Calculated properties

HSE03 gives Cu₂RbCsF₆ (space group I422) a calculated energy gap of 0.0 eV.

r2SCAN+D3(BJ)-ATM predicts that an O substitutional on Cl (site 3 of 3) in TiN₃Cl₃ (space group P1̄) (16.7% O-doped) has a net spin magnetic moment per cell of 1 μ_B and a largest atomic spin magnetic moment of 0.242 μ_B.

mBEEF predicts that Al substituting for Sn in Mg2SnZnO4 (space group Pm) (1 in 4) has a calculated max. energy gap near E_F of 2.083 eV and a calculated E_gap (HOMO-LUMO) of 0.000 eV.

SevenNet-l3i5+D3(BJ) (machine-learned potential) predicts that Bi₂Te₂S (space group C2/m) has a c44 of 24.39 GPa and a Hill-averaged Poisson ratio of 0.285.